First-principles data

With hybrid DFT (HSE06), we obtain for the Mn_{Co} defect in tetragonal Y2CoNiB2N2 in P-4m2 (sublattice concentration 1/4) (remark: doubtful: a missing or small moment may come from starting with too little spin, or none) a ΔE_sub of 1.6 eV.

Calculations on the Cd_{In} defect in monoclinic La4RhIn in C2/c (sublattice concentration 1/4) with DFT (r2SCAN) yield a ΔE_sub of 0.7 eV.